* Sc2TiSiO7 (010) in Cm, 13.1 Å thick layer: DFT-PBEsol electron affinity χ 2.47 eV
* LiHg3 in P63/mmc, Mg dopant on a Li site (Mg_{Li}), 16.7% Mg doping, +1.2% biaxial strain in the (0001) plane: DFT (r2SCAN) average DOS within approximately ±0.4 eV of the Fermi level 0.276 states/eV per atom
* TiSnSSe3 in Cm, two-dimensional (2D) nanosheet, layer number N = 1: PBE+D3(BJ) average DOS within approximately ±0.2 eV of the Fermi level 0.201 states/eV per atom
* TaNb2N3 (10-10) in R32, 5.9 Å thick layer: DFT (r2SCAN) calculated band-gap energy 0.00 eV